| Formula | Case | Theory | Remark | Result |
|---|---|---|---|---|
| first saddle point on the reaction path for Ga–P bond rupture by H3PO4 in water-solvated Ga(OH)2(H2O)-PH2 (cluster model for GaP) | 3 further explicit waters, etchant at 1 mol/L, a path on which the metal first binds the new group; at this point: Ga-O forms | ωB97M-V/SMD//B3LYP-D4 | - | Wiberg bond index of the Ga–P bond to the leaving group 0.99; IAO atomic charge at the Ga centre 1.09 e; IAO charge on the leaving P -0.18 e; forming-bond Ga–O Wiberg index 0.08 |
| intermediate in the aqueous cleavage of the Ga-P bond of Ga(OH)2(H2O)-PH2 (a cluster model of GaP) by water | no further explicit waters, etchant at 1 mol/L, hydrolysis; at this point: with the bond whole and no new group other than water on the metal | ωB97M-V/SMD//B3LYP-D4 | - | Wiberg bond index of the Ga–P bond to the leaving group 0.60; IAO atomic charge at the Ga centre 1.23 e; IAO charge on the leaving P 0.28 e |
| the first transition state in the aqueous cleavage of the Ga-P bond of Ga(OH)2(H2O)-PH2 (a cluster model of GaP) by OH⁻ | 4 further explicit waters, etchant at 1 mol/L, hydrolysis; at this point: Ga-O forms and Ga-P breaks | ωB97M-V/SMD//B3LYP-D4 | the vibrations don't confirm a saddle | Wiberg bond index of the Ga–P bond to the leaving group 0.10; IAO atomic charge at the Ga centre 1.32 e; IAO charge on the leaving P -0.73 e; forming-bond Ga–O Wiberg index 0.45 |
| second TS in the aqueous Ga-P bond-breaking reaction between H3PO4 and the Ga(OH)2(H2O)-PH2 cluster model of GaP | 3 further explicit waters, etchant at 1 mol/L, a path on which the metal first binds the new group; at this point: 2 H transfers | ωB97M-V/SMD//B3LYP-D4 | - | Wiberg bond index of the Ga–P bond to the leaving group 0.83; IAO atomic charge at the Ga centre 1.16 e; IAO charge on the leaving P 0.06 e |
| first transition state in the aqueous cleavage of the Ga-P bond of Ga(OH)2(H2O)-PH2 (a cluster model of GaP) by acid hydrolysis with H3O⁺ | 1 further explicit water, etchant at 1 mol/L, hydrolysis; at this point: H transfer | ωB97M-V/SMD//B3LYP-D4 | - | Wiberg bond index of the Ga–P bond to the leaving group 0.80; IAO atomic charge at the Ga centre 1.20 e; IAO charge on the leaving P 0.00 e |
| third transition state in the aqueous oxidation of the Ga-P bond of Ga(OH)2(H2O)-PH2 (a cluster model of GaP) by HO2⁻ | 3 further explicit waters, etchant at 1 mol/L, multistep oxidation; at this point: Ga-O forms, Ga-P breaks and 2 H transfers | ωB97M-V/SMD//B3LYP-D4 | - | Wiberg bond index of the Ga–P bond to the leaving group 0.54; IAO atomic charge at the Ga centre 1.12 e; IAO charge on the leaving P 0.80 e; forming-bond Ga–O Wiberg index 0.43 |
| second transition state for Ga–P bond breaking in GaP etching by liquid water (cluster model Ga(OH)2(H2O)-PH2) | 6 further explicit waters, in pure water, hydrolysis; at this point: Ga-P breaks | ωB97M-V/SMD//B3LYP-D4 | - | Wiberg bond index of the Ga–P bond to the leaving group 0.20; IAO atomic charge at the Ga centre 1.31 e; IAO charge on the leaving P 0.12 e |
| second TS in the aqueous Ga-P bond-breaking reaction between HF and the Ga(OH)2(H2O)-PH2 cluster model of GaP | 6 further explicit waters, etchant at 1 mol/L, a path on which the metal first binds the new group; at this point: 2 H transfers | ωB97M-V/SMD//B3LYP-D4 | - | Wiberg bond index of the Ga–P bond to the leaving group 0.79; IAO atomic charge at the Ga centre 1.20 e; IAO charge on the leaving P 0.04 e |